[scalar-relativistic ωB97M-V] free pair of neutral silver and tin atoms, lowest-energy electronic solution found, vs. two non-interacting atoms (remark: not checked against measurements): interaction energy (1.4 Å apart) = 46.60 eV, interaction energy (1.5 Å apart) = 29.75 eV, interaction energy (1.6 Å apart) = 18.87 eV, interaction energy (1.8 Å apart) = 6.868 eV, interaction energy (2 Å apart) = 1.664 eV, interaction energy (2.2 Å apart) = -0.556 eV
[scalar-relativistic r2SCAN] an isolated pair of neutral La and Lu atoms, lowest electronic state found, relative to the separate atoms (remark: not checked against measurements; r2SCAN's free La atom has a configuration that isn't the lowest in CCSD(T)): interaction energy (1.1 Å apart) = 186.6 eV, interaction energy (1.2 Å apart) = 121.7 eV, interaction energy (1.3 Å apart) = 79.81 eV, interaction energy (1.4 Å apart) = 52.26 eV, interaction energy (1.5 Å apart) = 34.22 eV, interaction energy (1.6 Å apart) = 22.34 eV
[scalar-relativistic LDA] free pair of neutral silver and cesium atoms, lowest-energy electronic solution found, vs. two non-interacting atoms (remark: not checked against measurements): interaction energy (0.35 Å apart) = 9374.8 eV, interaction energy (0.4 Å apart) = 6527.2 eV, interaction energy (0.45 Å apart) = 4723.3 eV, interaction energy (0.5 Å apart) = 3493.9 eV, interaction energy (0.6 Å apart) = 1966.5 eV, interaction energy (0.7 Å apart) = 1145.1 eV
[scalar-relativistic r2SCAN] an isolated pair of neutral Cu and Ba atoms, lowest electronic state found, relative to the separate atoms (remark: not checked against measurements): interaction energy (1.3 Å apart) = 40.19 eV, interaction energy (1.4 Å apart) = 25.72 eV, interaction energy (1.5 Å apart) = 16.28 eV, interaction energy (1.6 Å apart) = 10.10 eV, interaction energy (1.8 Å apart) = 3.419 eV, interaction energy (2 Å apart) = 0.544 eV
[scalar-relativistic PBE0] an isolated pair of neutral Li and Os atoms, lowest electronic state found, relative to the separate atoms (remark: not checked against measurements): interaction energy (0.125 Å apart) = 9475.0 eV, interaction energy (0.15 Å apart) = 6740.5 eV, interaction energy (0.2 Å apart) = 3718.8 eV, interaction energy (0.25 Å apart) = 2260.8 eV, interaction energy (0.3 Å apart) = 1479.1 eV, interaction energy (0.35 Å apart) = 1011.8 eV
[scalar-relativistic Hartree-Fock] free pair of neutral fluorine and germanium atoms, lowest-energy electronic solution found, vs. two non-interacting atoms (remark: not checked against measurements): interaction energy (0.45 Å apart) = 786.6 eV, interaction energy (0.5 Å apart) = 574.8 eV, interaction energy (0.6 Å apart) = 326.7 eV, interaction energy (0.7 Å apart) = 198.2 eV, interaction energy (0.8 Å apart) = 120.9 eV, interaction energy (0.9 Å apart) = 69.85 eV
[scalar-relativistic r2SCAN] free pair of neutral boron and arsenic atoms, lowest-energy electronic solution found, vs. two non-interacting atoms (remark: not checked against measurements): interaction energy (0.35 Å apart) = 971.5 eV, interaction energy (0.4 Å apart) = 698.7 eV, interaction energy (0.45 Å apart) = 501.9 eV, interaction energy (0.5 Å apart) = 364.1 eV, interaction energy (0.6 Å apart) = 201.2 eV, interaction energy (0.7 Å apart) = 118.7 eV
[scalar-relativistic ωB97M-V] free pair of neutral niobium and hafnium atoms, lowest-energy electronic solution found, vs. two non-interacting atoms (remark: not checked against measurements; lacks spin-orbit coupling, which matters here): interaction energy (1.8 Å apart) = 0.726 eV, interaction energy (2 Å apart) = -1.693 eV, interaction energy (2.2 Å apart) = -2.138 eV
[scalar-relativistic PBE0] free pair of neutral bromine and lanthanum atoms, lowest-energy electronic solution found, vs. two non-interacting atoms (remark: not checked against measurements): interaction energy (0.3 Å apart) = 11388.8 eV, interaction energy (0.35 Å apart) = 7734.1 eV, interaction energy (0.4 Å apart) = 5290.0 eV, interaction energy (0.45 Å apart) = 3745.6 eV, interaction energy (0.5 Å apart) = 2749.2 eV, interaction energy (0.6 Å apart) = 1588.8 eV
[scalar-relativistic PBE0] an isolated pair of neutral Ar and Sb atoms, lowest electronic state found, relative to the separate atoms (remark: not checked against measurements): interaction energy (3.25 Å apart) = 0.158 eV, interaction energy (3.5 Å apart) = 0.068 eV, interaction energy (3.75 Å apart) = 0.026 eV
[scalar-relativistic Hartree-Fock] an isolated pair of neutral P and Ba atoms, lowest electronic state found, relative to the separate atoms (remark: not checked against measurements): interaction energy (1.2 Å apart) = 81.29 eV, interaction energy (1.3 Å apart) = 55.56 eV, interaction energy (1.4 Å apart) = 37.66 eV, interaction energy (1.5 Å apart) = 25.54 eV, interaction energy (1.6 Å apart) = 17.44 eV, interaction energy (1.8 Å apart) = 8.092 eV
[scalar-relativistic Hartree-Fock] an isolated pair of neutral Y and Ta atoms, lowest electronic state found, relative to the separate atoms (remark: not checked against measurements): interaction energy (0.35 Å apart) = 9616.2 eV, interaction energy (0.4 Å apart) = 6598.8 eV, interaction energy (0.45 Å apart) = 4649.5 eV, interaction energy (0.5 Å apart) = 3300.5 eV, interaction energy (0.6 Å apart) = 1724.2 eV, interaction energy (0.7 Å apart) = 979.0 eV